{"compound": "bare Cu(110)", "system": "etch step CHF3(g) → CHF2 (on 2 Cu) + F (on 2 Cu) (CHF3 breaking its C-F bond), 1.08 nm² cell", "method": "RPBE//r2SCAN+rVV10", "remark": "not checked against measurements", "adsorption energy before reaction (negative if bound) [eV]": 0.23, "reaction energy (from the separated reactants to the product) [eV]": 0.37}
{"compound": "niobium cluster containing 6 atoms, supported on platinum(111)", "system": "most favorable lying-down configuration", "method": "r2SCAN+rVV10", "remark": "the program warned about an electronic state", "shortest Nb-Nb distance within the cluster [Å]": 2.58, "shortest distance to a surface Pt atom [Å]": 2.43, "net Bader charge on the cluster [e]": 4.34, "net Hirshfeld spin moment on the cluster [μB]": 1.7, "adhesion energy against the free cluster frozen in this shape (positive if bound) [eV]": 23.91}